We ran r2SCAN on rhombohedral ScYO2 (space group R-3m, #166) and found that its bulk modulus is 123 GPa.